At the PBEsol level, rhombohedral SnPb4S2Se3(11-20) (space group R-3m, rhombohedral) (4.3 Å film) shows an ionization potential of 4.59 eV.